Compound & Symmetry & Method & Remark & Result \\
\hline
Al5AsGaP5 & Pmm2, orthorhombic & PBE & - & mean electron mass 0.32 electron masses \\
AlC2GaMn6 & Fm-3m, cubic & AM05 & doubtful: the k-mesh, or the interpolation on it, may be too coarse & density of states within about 0.4 eV of the Fermi level 0.931 states/eV per atom; spin polarisation near the Fermi level -27.28 % \\